Simulation summary

crystal & theory & remark & result \\
\hline
the reaction Ru(PF2)(PF3)2* → Ru(PF3)2* + PF2* on Ru(0001) & harmonic transition-state theory on rev-vdW-DF2 & this method missed its lab check on barriers & 200 °C forward rate constant, log10(k/s⁻¹) 5.0; 300 °C forward rate constant, log10(k/s⁻¹) 6.3; 400 °C forward rate constant, log10(k/s⁻¹) 7.2; log10 of the site-normalized backward rate constant in s⁻¹ at unit coverages, 300 °C 8.2 \\
the reaction HCOOH* → HCOO* + H* on Mo(110) & harmonic transition-state theory on RPBE//rev-vdW-DF2 & - & 200 °C forward rate constant, log10(k/s⁻¹) 8.5; 300 °C forward rate constant, log10(k/s⁻¹) 9.3; 400 °C forward rate constant, log10(k/s⁻¹) 9.9; log10 of the site-normalized backward rate constant in s⁻¹ at unit coverages, 300 °C -0.9; log10 of the reactive uptake coefficient per gas-surface collision at T = 300 °C -2.8 \\